Simulation summary

According to rev-vdW-DF2, Ti(CH3)Cl3 on the Si-terminated TiSi2(111) slab (Strukturbericht C54, initial Cl adatom density 10.3 per nm²) (lateral cell area: 1.36 nm²) (remark: the surface itself rearranges; the layer rearranges into a lower form than its reference; it may split as it lands; the layer has a lower arrangement that the search missed; may include a further rebuilding of the surface) has a r(Ti–C) within the adsorbate of 2.04 angstrom, a r(C–H) within the adsorbate of 1.10 angstrom and a length of the longest Ti-Cl bond within the adsorbed species of 2.20 angstrom.